DFT results

At the HSE06 level, orthorhombic dipotassium trisulfide (space group Cmc2₁) shows a computed band-gap energy of 2.36 eV.

At the band alignment (HSE06, as a correction to r²SCAN+rVV10) level, the (100) orthorhombic Ho₄O₄S₃ surface (space group Amm2) (against: Si) (remark: a learned potential puts a cut that couldn't be used 0.09 J/m² lower; 4f levels left out) shows a ΔE_c vs Si (HSE06) of 1.71 eV, a hole barrier height from Si (HSE06) of 0.17 eV and a HSE06 limiting injection barrier from Si of 0.17 eV.

At the HSE06 level, monoclinic Ca₂VN₃ (space group C2/c) shows a computed band-gap energy of 2.74 eV.

At the r²SCAN+rVV10 level, rhombohedral CoSb₁₆Si₁₅Te₄₈ (space group R3) shows a ΔH_f of -0.13 eV per atom.

According to r²SCAN, tetragonal Co₂BeSi (space group P4/mmm) has a magnetization M of 0.00 μB/atom.

According to RPBE, tetragonal LaMg₄Pd₂ (space group P4₂/mnm) (remark: +0.39 eV on another face) has an E_ads(H) − E_ads(CO) (RPBE) of 0.73 eV.

At the r²SCAN level, cubic NiBeP (space group F4̄3m) shows a volume per atom of 11.2 Å³/atom.

At the r²SCAN level, the neutral Va_N defect in orthorhombic V₄GaN₂ (space group Cmcm) (nitrogen chemical potential at its upper limit) shows a ΔE_f of 2.98 eV.

At the r²SCAN+rVV10 level, a neutral Zn vacancy in CaZn2As2 (space group P-3m1) (Zn-rich) shows a ΔE_f of 1.46 eV.

According to r²SCAN, the (21̄1̄3) rhombohedral YAg₃Te₃ surface (space group R3̄) has a surface formation energy of 0.27 J/m^2.

At the HSE06 level, monoclinic Ca₅Sb₂Te₂ (space group C2/m) shows a computed band-gap energy of 1.12 eV.

According to RPBE, the (301) tetragonal Pd₆Au₂Al surface (space group P4₂/mnm) (remark: on (301), next to Al and Pd) has an activation barrier E_a for O₂(ads) dissociation calculated with the RPBE functional of 0.13 eV and a RPBE transition-state energy for O₂ dissociation of -0.51 eV.

At the r²SCAN level, the (20-1) surface of IrB2 (space group C2/m) shows a surface formation energy of 0.98 J/m^2.

At the r²SCAN+rVV10 level, triclinic Rh₇MoSe₃₆Cl₂₄ (space group P1) shows a volume per atom of 26.1 Å³/atom.

At the the study of doping limits (r²SCAN+rVV10, against HSE06's band edges) level, monoclinic Cd₄GeSe₆ (space group Cc) shows an E_CBM − E_pin for n-type doping of -0.22 eV, an E_F − E_V at the p-type doping limit of 0.39 eV and a lower of the n-type and p-type doping limits of -0.22 eV.

At the r²SCAN+rVV10 level, Hg3TeS2 (space group Cc) shows a bulk modulus of 54 GPa.

At the HSE06 with spin-orbit coupling where it matters, at 300 K level, orthorhombic CuCdAlS₃ (space group C222₁) (carriers: holes) shows a hole density-of-states effective mass (HSE06) of 4.34 m0.

At the r²SCAN level, the (101) tetragonal BaZnBiAs surface (space group I4/mmm) (remark: perhaps lowered by a distortion) shows a surface formation energy of 0.45 J/m^2.

According to r²SCAN+rVV10, tetragonal Ga₂SbSe (space group P4/mmm) has a volume per atom of 21.8 Å³/atom.

At the HSE06 level, monoclinic Ca₁₁Al₁₄O₃₂ (space group C2) shows a computed minimum direct band gap of 4.90 eV.

At the HSEsol level, rhombohedral Ba₃SrHfO₆ (space group R3̄c) shows a computed minimum direct band gap of 5.01 eV, a computed electronic band gap E_g with SOC included of 4.90 eV, a density of 6.84 g cm⁻³ and a decomposition energy (negative if stable) of 29 meV per atom.

According to r²SCAN, the (131) γ-manganese tetraphosphide surface (spin-unpolarized) (remark: may be polar) has a surface formation energy of 1.21 J/m^2.

According to HSE06, as a correction to r²SCAN+rVV10, the (310) surface of TiV2O4 (space group Fd-3m) has a HSE06 ionisation potential (IP) of 4.13 eV and an electron affinity χ calculated with HSE06 of 2.17 eV.

According to r²SCAN, the (100) monoclinic Zn₂Ni₃SnO₈ surface (space group C2/m) has a surface formation energy of 1.13 J/m^2.

At the r²SCAN+rVV10 level, orthorhombic Cu₈Ge (space group Cmcm) shows a modulus of elasticity in shear of 54 GPa and a Young's modulus (Y) of 145 GPa.

At the r²SCAN level, the (111) cubic V₆CoRh surface (space group Pm3̄) shows a WF of 3.83 eV.

According to HSE06, orthorhombic RbIn₃O₅ (space group Pnma) has a ΔH_f of -1.59 eV per atom.

According to RPBE, the (001) monoclinic Pd₆B surface (space group C2/c) (remark: on (001), next to Pd) has an activation barrier E_a for O₂(ads) dissociation calculated with the RPBE functional of 1.072 eV, a dissociative adsorption barrier of gas-phase O₂ (RPBE) of 0.90 eV, a RPBE dissociative adsorption energy of O₂ (adjacent fragments) of -0.60 eV and a RPBE transition-state energy for O₂ dissociation of 0.90 eV.

According to r²SCAN, triclinic Sr₂₄Hf₆O₃₅Se (space group P1) has a modulus of elasticity in shear of 45 GPa and a Young's modulus (Y) of 117 GPa.

According to r²SCAN, SiSe (space group I41/amd) (remark: no self-trapped carrier was found) has an E_ST(h⁺) of 0.00 eV.

According to r²SCAN, the (001) monoclinic silver indium molybdate surface (space group C2/c) has an ionization potential of 6.47 eV.

According to r²SCAN, orthorhombic SrCuIn₄ (space group Cmcm) has a density of 6.95 g cm⁻³, a decomposition energy (negative if stable) of 7 meV per atom, an atomization energy per atom of 2.89 eV per atom and a density of states at the Fermi energy of 0.29 per eV per atom.